1. amorphous-phase Ga2O3, Ga atom (neighbours O at 1.89, 1.91, 1.92, 1.97 and 2.07 Å; nearest metal Ga at 2.86 Å; 4.48 Å from the defect) at an O vacancy (charge +1; the missing O was bonded to 3 Ga; nearest metals Ga at 1.8 Å, Ga at 2.1 Å, Ga at 3.0 Å, Ga at 3.2 Å and Ga at 3.3 Å): LAK on r²SCAN geometries (remark: not checked against measurements; a learned potential made the glass; the isotropic part lacks core polarization; this form is never the stable one in HSE06) isotropic ⁶⁹Ga hyperfine coupling 22.2 MHz, principal ⁶⁹Ga hyperfine value (smallest in size) 21.2 MHz, principal ⁶⁹Ga hyperfine value (middle in size) 21.3 MHz, principal ⁶⁹Ga hyperfine value (largest in size) 24.2 MHz